PtCs$_{2}$C$_{2}$(11$\bar{2}$0) slab (P$\bar{3}$m1), 5.8-Å-thick slab / HSE06@PBE / ionization potential (IP) 1.8 eV